La3YAl4 (space group P4/mmm) / DFT (r2SCAN) / C11: 73.3 GPa / C12: 45.3 GPa / C13: 43.5 GPa / C33: 76.1 GPa / C44: 53.2 GPa / C66: 58.3 GPa
C8H10N4OS2 (space group P2_1) / r²SCAN+rVV10 / C46: 0.5 GPa
RuBi4Br2 (space group C2/m) / r²SCAN+rVV10 / C11: 41.8 GPa / C12: 5.8 GPa / C13: -3.3 GPa / C22: 77.8 GPa / C23: 5.0 GPa / C33: 50.0 GPa
MnTaVO6 (space group P-31c) / r²SCAN+U / C11: 308 GPa / C12: 141 GPa / C13: 63.0 GPa / C33: 152 GPa / C44: 48.5 GPa / C15: -2.9 GPa